Calculated properties

Calculations on F on Te's site in free-standing monolayer 2H-WTe2 with HSE yield a favoured charge state q for E_F in the middle of the gap of 0.00 e, a highest stable charge state of 1 e and a most negative stable charge state of -1 e.

Calculations on single-layer GaS capped with an antiparallel PtS2 monolayer in the AbbA CbA arrangement (stacking order: bottom → top, anions: uppercase, in-plane lattices: strained to match) with HSE06-D3(BJ) on r2SCAN+rVV10 geometries (remark: not checked against measurements) yield an electrostatic potential offset between vacuum plateaus (top minus bottom) of -136.8 mV.

With r²SCAN, we obtain for an In atom (bonded to 6 O; 3.52 Å from the defect) at interstitial H (charge +1; as a hydroxyl; nearest metals In at 2.4 Å, Zn at 2.5 Å, In at 2.6 Å, Zn at 2.9 Å and In at 3.2 Å) in amorphous In-Zn-O with In:Zn = 5:1 (remark: such values missed their lab check, which had only other elements; a learned potential made the glass) a C_Q (e²qQ/h) of ¹¹⁵In of 263 MHz and an EFG asymmetry parameter η of 0.22.

Calculations on the gas-phase electron-impact dissociative ionization C2F5CH2OH + e⁻ → F⁺ + CF3CFCH2OH + 2e⁻ (parent molecule: 2,2,3,3,3-pentafluoro-1-propanol) with PBE0-D3(BJ)//ωB97X-D3(BJ) yield a 0 K thermochemical limit for the reaction of 22.29 eV.

With a mean-field microkinetic model on rev-vdW-DF2 (worse than guessing on published processes), we obtain for thermal atomic layer deposition of RhAl from RhCl3, followed by Al(CH3)3 and then H2, on the mixed Al/Rh-terminated RhAl(110) surface (doses: 10 Pa for 2 s then 100 Pa for 10 s then 100 Pa for 10 s, with 5 s purges) (remark: this model missed its lab check; growth from the precursor alone may be false; saturation is unsure, as dense layers rebuild the surface; self-limited growth, off the film's composition, with solid C favoured; growth may be false, as a reactant would probably just condense) a net Al atom uptake per ALD cycle at 200 °C of 1.3 atoms/nm² and a net Rh atom uptake per ALD cycle at 200 °C of 7.5 atoms/nm².

Calculations on P at the (10-11)[1-210] symmetric tilt grain boundary in hcp Ru (one solute atom per 0.66 nm²) with GGA-PBEsol (remark: the same calculation in r2SCAN missed its lab check) yield a solute segregation energy to the lowest-energy site from a substitutional site in bulk Ru (negative if bound) of -1.13 eV.

With B3LYP-D4/C-PCM with no outer waters, we obtain for the [Zr(C2O4)(OH)3(H2O)]⁻ anion in water (distorted octahedral, singlet, ligand bound by 2 carboxyl O; ligand, in any protonation state: oxalate) an O-H bond distance (most positive H) of 0.971 Å, a ZPE correction of 225.0 kJ mol⁻¹ and a coordination number of zirconium of 6.

Calculations on NbRh (space group No. 51) with RPBE (remark: not checked against measurements; the lattice has imaginary phonons at 295 K in one or more functionals) yield a ballistic conductance per unit area across the (111) plane of 1.01 ×10¹⁵ S/m² and an average Sharvin conductance per unit area over all plane orientations of 0.912 ×10¹⁵ S/m².

With B2GP-PLYP-D3(BJ)//ωB97X-D3(BJ), we obtain for gaseous IrCl3(NH2)⁻ (triplet, anion of: amidotrichloroiridium) (remark: a ground state's spin is unsure) an electronic energy of the singlet state with respect to the triplet state of -0.02 eV.

With harmonic transition-state theory on rev-vdW-DF2, we obtain for CH3NH2* -> CH2NH2* + H* on IrSi(011) with Si termination, in the b < a < c setting (remark: this method missed its lab check on barriers) a base-10 logarithm of the forward reaction rate constant in s⁻¹ at 200 °C of -3.0, a base-10 logarithm of the forward reaction rate constant in s⁻¹ at 300 °C of -0.4, a base-10 logarithm of the forward reaction rate constant in s⁻¹ at 400 °C of 1.4, a 300 °C reverse rate constant per site at unit coverages, log10(k/s⁻¹) of 3.1 and a common logarithm of the reaction probability per molecule striking the surface from the gas at 300 °C of -4.1.

Calculations on an O atom (bonded to 2 In, 1 Ga and 1 Zn; to 1 In, 1 Ga and 1 Zn without the defect; 3.32 Å from the defect) at an O vacancy holding one H (charge -1; as H on metal; the missing O was bonded to 2 In and 1 Ga; nearest metals In at 1.4 Å, In at 2.1 Å, Ga at 2.7 Å, Ga at 3.2 Å and Zn at 3.2 Å) in reduced-density amorphous InGaZnO4 (ρ = 5.53 g cm⁻³) with r²SCAN (remark: not checked against measurements; a learned potential made the glass; it may ionize in a larger cell; metals trap two of the electrons, and in HSE06 such forms are almost never as stable as charge +1; without the cell's charged background, about 0.2 eV higher per unit of positive charge; with the core hole its sign may differ) yield an O 1s binding energy shift in the initial-state approximation, relative to the O mean in the pristine film of -0.14 eV and a ΔE_B(O 1s, initial state) with respect to the same site in the defect-free cell of -0.21 eV.

With LAK on r2SCAN geometries, we obtain for an O atom (bonded to 2 In and 2 Zn; 3.91 Å from the defect) at interstitial H (charge -1; as H on metal; nearest metals Zn at 1.6 Å, Ga at 1.8 Å, In at 3.0 Å, In at 3.2 Å and Zn at 3.3 Å) in amorphous In-Ga-Zn oxide (In:Ga:Zn = 2:1:1) (remark: such values missed their lab check; a learned potential made the glass; usually not the lowest form at this charge) a ¹⁷O C_Q of 1.76 MHz.

Calculations on V_O in a-Ga-Zn-O (Ga:Zn = 1:5) (150-atom supercell, sample 6) with HSE (remark: a learned potential made the glass; not checked against measurements; the RPA puts such levels lower in energy; corrected for the glass's own relaxation) yield an E_C − ε(+2/0) with each charge state at its lowest-energy site of -0.06 eV.

With ωB97M(2) with measured sublimation enthalpies, we obtain for the reaction Cu(dmap)2(g) → Cu(s) + 2 CH3N(CH3)CH2C(CH3)O(g) + H2(g) (dmap: 1-dimethylamino-2-propoxide) (remark: the same calculation in ωB97M-V missed its lab check) a ΔH_rxn(298 K) of 0.35 eV.

Calculations on the conversion of H2O and Si(SiH3)4 to Si(OH)(SiH3)3 and SiH4 in an aqueous medium (undissociated species, c = 1 mol/L, pure H2O as implicit solvent only) with DLPNO-CCSD(T)/CBS//B3LYP-D4 plus ωB97M-V/SMD solvation (remark: checked against only a few measurements) yield a ΔG_rxn at 25 °C of -39.0 kJ mol⁻¹.

With r²SCAN, we obtain for nickel monosilicide (space group No. 62) (MnP-type, b < a < c, equibiaxial tensile strain in the (010) plane, relaxed along the plane normal) a length of the most stretched Ni–Ni bond at 19% biaxial strain of 3.191 Å and a length of the most stretched Ni–Ni bond at 20% biaxial strain of 3.317 Å.

Calculations on an O atom (bonded to 2 In and 1 Ga at 1.84 to 2.17 Å) in amorphous oxide with a metal composition of In:Ga:Zn = 3:1:1 (no defects, quench #4) with HSE06 on r2SCAN geometries (remark: such values missed their lab check; a learned potential made the glass; the sign means little, as η is near 1) yield a ¹⁷O C_Q of 2.82 MHz.

Calculations on the reaction Ir(acac)3* → Ir(CH3C(O)CC(CH3)O)(acac)2* + H* on Ir(111) precovered with 3.7 NH per nm² (1.61 nm² cell, acac: acetylacetonate) with r2SCAN+rVV10//rev-vdW-DF2 (remark: the same calculation in rev-vdW-DF2 missed its lab check on clean surfaces' barriers; the layer rearranges into a higher form than its reference, and a lower one may exist; the search may have missed a lower arrangement of the layer; any barrier to entering the layer is left out) yield a transition-state energy relative to the gas-phase reactant of -1.44 eV.

Calculations on O-vacancy defect near the interface of an amorphous ZrO2 film on amorphous SiO2 (1.2 Å into the amorphous ZrO2 from interface 1, total charge 0, reaction: the O vacancy + H2 → 2 H on its cations) with HISS (remark: one path at one site in one model; the bonds that change differ from those named; the H2 is bound to the site; may include a change elsewhere in the stack; not checked against measurements) yield an energy of the initial state with respect to the neutral site plus free H2 of 0.45 eV, a ΔE_TS vs. neutral site + H2(g) of 0.61 eV and a formation energy of the final state from the neutral site and gas-phase H2 of -1.18 eV.

Calculations on a 180° domain wall on the (010) plane of Pca2_1 ZrO2 (locally Pbca wall with reversed tetragonal pattern and polar layers in register, biaxial strain +1% across the polar axis) with GGA-PBEsol (remark: not checked against measurements) yield a domain wall energy of 1.9 mJ/m², a collective domain-wall motion barrier (one step, O crossing the cation plane) of 195.5 mJ/m² and a polarization difference across the wall, with oxygen crossing the cation plane of 135.2 μC/cm².

With LC-ωPBE-D3(BJ)/SMD//B3LYP-D4 with no outer waters and a literature proton hydration energy, we obtain for the protolytic equilibrium [Cu(CH2N5)(H2O)] ⇌ [Cu(CH2N5)(OH)]⁻ + H⁺ in aqueous medium (ligand, in any protonation state: 5-aminotetrazolate) (remark: the same calculation in ωB97M-V/SMD missed its lab check; the method's mean absolute error on like measurements is 4.1 log units) an acid ionization constant (pK_a) at 25 °C of 9.3.

With r²SCAN, we obtain for an In atom (bonded to 5 O; to 6 O without the defect; 3.38 Å from the defect) at interstitial H (charge -1; as a hydroxyl; nearest metals Zn at 2.4 Å, Zn at 2.5 Å, In at 2.5 Å, In at 2.9 Å and In at 3.3 Å) in amorphous oxide with a metal composition of In:Ga:Zn = 5:1:3 (remark: not checked against measurements; a learned potential made the glass; it may ionize in a larger cell; metals trap two of the electrons, and in HSE06 such forms are almost never as stable as charge +1; includes a lasting rearrangement of the glass; without the cell's charged background, about 0.2 eV higher per unit of positive charge; with the core hole its sign may differ) an In 1s binding energy shift in the initial-state approximation, relative to the In mean in the pristine film of 0.11 eV and a ΔE_B(In 1s, initial state) with respect to the same site in the defect-free cell of 0.37 eV.

With r2SCAN on r2SCAN+rVV10 geometries, we obtain for intact adsorbed TaF5 on (101) face of alpha-cristobalite SiO2 carrying 4.9 hydroxyls per square nanometre as single silanols (areal coverage of 0.61 per square nanometer) a change in the vacuum energy level from the adsorbate-free to the adsorbate-covered surface of 0.28 eV.

Calculations on Ti(NH)Cl4(ads) → Ti(NH)Cl3(ads) + Cl(ads) on TiN(100) with mixed N/Ti termination with rev-vdW-DF2 (remark: this method puts whole depositions too far uphill) yield a reaction energy at infinite separation of the adsorbed species of -0.73 eV.